DFT results

Within r2SCAN+rVV10, the cesium cerium scandium selenide Cs$_{2}$CeScSe$_{4}$ in #164 is found to have a m$_{e}$* (∥ ab) of 0.71 m0 and a conduction-band effective mass along c of 0.94 m0.
V11Mo in Immm was studied in r2SCAN meta-GGA, where its volume equals 13.6 Å^3/atom.
Within r2SCAN meta-GGA, intermetallic Sc$_{2}$CoCuIn$_{4}$ in #38 is found to have an E$_{form}$ of -0.30 eV atom⁻¹.
Within r2SCAN+U, NiPdAlF6 in C2/c is found to have a magnetic moment per atom of 0.00 Bohr magnetons per atom.
KI4 in P1 was studied in r2SCAN+rVV10, where its imaginary dielectric function ε$_{2}$ (interband only) at 3 eV equals 1.2 and its imaginary dielectric function ε$_{2}$ (interband only) at 5 eV equals 0.05.
intermetallic ZrCuAu in #187 was studied in r2SCAN meta-GGA, where its calculated band gap in the presence of spin-orbit coupling equals 0.00 eV.
Ru2PdGa3 in P4/mmm was studied in r2SCAN meta-GGA, where its worst-axis ρ$_{0λ}$ equals 27.1 ×10⁻¹⁶ Ω m².
Within r2SCAN meta-GGA, zinc silicate-V in #74 is found to have an average Zn Bader charge of 1.39 e, an average Si Bader charge of 3.30 e and an average O Bader charge of -1.52 e.
As$_{2}$LaP in #6 was studied in r2SCAN meta-GGA, where its V$_{zz}$(La) equals 8.79 ×10²¹ V/m², its La-site field-gradient asymmetry parameter equals 0.96, its size of the La NMR quadrupolar coupling C$_{Q}$ equals 43.8 MHz, its highest zero-field quadrupole resonance frequency of the La nuclei equals 8.46 MHz, its V$_{zz}$(P) equals 12.6 ×10²¹ V/m² and its P-site field-gradient asymmetry parameter equals 0.12.
C$_{18}$H$_{34}$Ge$_{4}$S$_{2}$ in #2 was studied in HSE06 hybrid DFT, where its calculated minimum direct band gap equals 3.25 eV and its calculated band gap in the presence of spin-orbit coupling equals 3.18 eV.
Ni4ZnN in C2/c was studied in r2SCAN meta-GGA, where its Ni 3d partial density of states at the Fermi level per eV per Ni atom equals 0.64, its Zn 3d partial density of states at the Fermi level per eV per Zn atom equals 0.012 and its N 2p partial density of states at the Fermi level per eV per N atom equals 0.34.
Within r2SCAN meta-GGA, Sc3Pd2Au2 in C2/m is found to have a real part of the dielectric function at 633 nm of -0.57 and an optical dielectric constant (imaginary part, 633 nm) of 13.
the silver copper rhodium chloride Ag$_{2}$CuRhCl$_{6}$ in #1 was studied in r2SCAN meta-GGA, where its non-SOC r2SCAN band gap equals 1.08 eV.
Within r2SCAN meta-GGA, intermetallic CrZnAl$_{2}$ in #139 is found to have an imaginary dielectric function ε$_{2}$ (interband only) at 3 eV of 22 and an imaginary dielectric function ε$_{2}$ (interband only) at 5 eV of 12.
KCuZrCl6 in P-31c was studied in r2SCAN+rVV10, where its m$_{e}$* (∥ ab) equals 6.3 m0 and its conduction-band effective mass along c equals 26 m0.
Within r2SCAN meta-GGA, CuAg5Zn2 in Amm2 is found to have a plasma frequency of 7.78 eV, a √⟨v_F²⟩ of 11.8 ×10⁵ m/s, a λ × ρ$_{0}$ of 10.3 ×10⁻¹⁶ Ω m², a smallest principal plasma frequency of 7.22 eV, a largest principal plasma frequency of 8.79 eV and a best-axis ρλ of 8.36 ×10⁻¹⁶ Ω m².